Simulation summary

Within r2SCAN+rVV10, Na₂AuInCl₆ (P1) is found to have an electron occupation of the 5d subshell per gold atom of 9.6, an occupied Au 5d band centre relative to the VBM of -1.55 eV, an electron occupation of the 5s subshell per indium atom of 0.8, an occupied In 5s band centre relative to the VBM of -6.68 eV, an electron occupation of the 5p subshell per indium atom of 1.4 and an electron occupation of the 3p subshell per chlorine atom of 5.5. Within DFT (r2SCAN), Ba₆NiAgAu₂ (R3) is found to have a Ba 5d partial density of states at the Fermi level per eV per Ba atom of 0.67, a Ni 3d partial density of states at the Fermi level per eV per Ni atom of 0.14, an Ag 4d partial density of states at the Fermi level per eV per Ag atom of 0.016 and an Au 5d partial density of states at the Fermi level per eV per Au atom of 0.022. Within DFT (r2SCAN), AgGaAl (P3m1) is found to have a σ_abs/V for a small spherical nanoparticle in water at λ = 400–700 nm of 6.1 μm²/μm³ and a σ_abs/V for a small spherical nanoparticle in water at λ = 700–1350 nm of 1.9 μm²/μm³. hexagonal PuGa₃ was studied in DFT (r2SCAN), where its D(EF) with spin-orbit interaction equals 0.98 per eV per atom. Y4SeS5 (Immm) was studied in r2SCAN+rVV10, where its conduction-band density-of-states effective mass equals 1.0 m₀, its effective density of states for electrons at room temperature equals 2.5e+19 per cm³, its gap to the next-higher conduction band equals 2.30 eV, its mh* equals 0.67 m₀, its hole density-of-states effective mass equals 1.5 m₀ and its Nv at room temperature equals 4.4e+19 per cm³. C18H20Cu2I2N2O4S2 (P-1) was studied in r2SCAN+rVV10, where its single-crystal elastic constant C44 equals 15.9 GPa, its single-crystal elastic constant C55 equals 7.7 GPa, its single-crystal elastic constant C66 equals 7.1 GPa, its single-crystal elastic constant C14 equals -2.1 GPa, its single-crystal elastic constant C15 equals -0.8 GPa and its single-crystal elastic constant C16 equals 1.1 GPa. CaTiO3 (Imma) was studied in DFT (r2SCAN), where its B0 equals 192 GPa. Experiment gives CaTiO3 (perovskite, Pnma) a bulk modulus of 177 GPa (adiabatic aggregate value). Within DFT (r2SCAN), Mg₂Ag₅Ga (Pbam) is found to have an electron occupation of the 4d subshell per silver atom of 9.8, a band center ε_4d − EF of occupied Ag states of -5.30 eV, an electron occupation of the 4s subshell per gallium atom of 1.5, a band center ε_4s − EF of occupied Ga states of -6.51 eV, an electron occupation of the 4p subshell per gallium atom of 3.0 and a band center ε_4p − EF of occupied Ga states of -3.19 eV. Within DFT (r2SCAN), HfZr₉In₂ (P4/mmm) is found to have a σ_abs/V for a small spherical nanoparticle in water at λ = 400–700 nm of 15 μm²/μm³ and a σ_abs/V for a small spherical nanoparticle in water at λ = 700–1350 nm of 4.1 μm²/μm³. Within DFT (r2SCAN), BaSrGa₂Si₂ (P3̄m1) is found to have an interband ε2 at 3 eV of 11 and an interband ε2 at 5 eV of 6.9. Mn₄NiZnN₂ (P6̄m2) was studied in DFT (r2SCAN), where its E_form equals -0.4 eV/atom. Within DFT (r2SCAN), Sc₄AsTe₃ (I4/mmm) is found to have an arsenic electric field gradient (Vzz) of -8.97 ×10²¹ V/m², an electric field gradient asymmetry η at the arsenic nucleus of 0.00, an As NQCC (absolute value) of 67.4 MHz and a highest As NQR frequency of 33.7 MHz. Zr₆Bi₂Sb (P6̄2m) was studied in DFT (r2SCAN), where its energy width ΔE of the hyperbolic window equals 0.00 eV and its average imaginary part of the interband relative permittivity (800–2500 nm) equals 35. HfPdSn (P6₃mc) was studied in DFT (r2SCAN), where its D(EF) with spin-orbit interaction equals 0.19 per eV per atom. SrCu₂GaAl (P4/nmm) was studied in DFT (r2SCAN), where its bare conduction-electron plasma energy Ep equals 5.60 eV, its minimum Drude plasma frequency over polarization directions equals 4.49 eV, its energy of the lowest-lying plasmon equals 12.45 eV, its plasmonic quality factor −ε1/ε2 at 633 nm equals 1.3, its total solar absorptance of an opaque surface equals 26 % and its daylight transmittance of a 10 nm film equals 34 %. PdAuZn₅ (P4/mmm) was studied in DFT (r2SCAN), where its energy width ΔE of the hyperbolic window equals 0.00 eV and its average imaginary part of the interband relative permittivity (800–2500 nm) equals 38.